Simulation summary

## MoS2/WS2/MoS2 trilayer with AbA CaC AbA stacking, sites lettered from the bottom, anions in capitals, strained to a common lattice
r2SCAN+rVV10 results
remark: not checked against measurements
lattice constant: 3.172 Å
biaxial strain of the MoS2 layer: 0.02 %
biaxial strain of the WS2 layer: -0.04 %
interlayer binding energy (per interface): 21.93 meV/Å²
electrostatic potential step (vacuum above minus below): 0.0 mV
out-of-plane 2D polarization (positive upward): 0.000 pC/m

## an antiparallel bilayer of HfS2 on H-MoTe2 sliding from AbA BaC to AbA CbA stacking, sites lettered from the bottom, anions in capitals, strained to a common lattice
r2SCAN+rVV10 results
remark: not checked against measurements
lattice constant: 3.581 Å
biaxial strain of the H-MoTe2 layer: 1.26 %
biaxial strain of the HfS2 layer: -1.28 %